Computed values

Task: estimate the r2SCAN meta-GGA result for Bi2O(SO4)2 (P-1).
Answer: electron effective mass for density of states calculations 3.2 mₑ, effective density of states in the conduction band at 300 K 1.5e+20 per cm³, energy separation to the next conduction band 0.23 eV, hole effective mass 19 mₑ, DOS effective mass m*_DOS (holes) 10 mₑ and effective density of states in the valence band at 300 K 8.2e+20 per cm³

Task: estimate the r2SCAN meta-GGA result for Ta₄NbRh (Cmmm).
Answer: ε_2 at 0.5 eV excluding the intraband (Drude) term 75, ε_2 at 0.75 eV excluding the intraband (Drude) term 49, ε_2 at 1 eV excluding the intraband (Drude) term 54, ε_2 at 1.25 eV excluding the intraband (Drude) term 48, ε_2 at 1.5 eV excluding the intraband (Drude) term 43 and ε_2 at 2 eV excluding the intraband (Drude) term 33